Simulation summary

harmonic transition-state theory on rev-vdW-DF2 gives the reaction Ru(C2H5)Cp(CO)2* → Ru(cyclo[CCHCHCHCH])(C2H5)(CO)2* + H* on Ru(10-15) precovered with 8.9 O per nm² (1.69 nm² cell) (remark: this method missed its lab check on clean surfaces' barriers; the layer has a lower arrangement that the search missed; the layer rearranges into a higher form than its reference, and a lower one may exist; the search may have missed a lower arrangement of the layer; may be too fast, as any rise to the separated fragments isn't counted) a common logarithm of the reaction probability per surface collision from the gas phase at 300 °C, layer blocking not included of 0.0.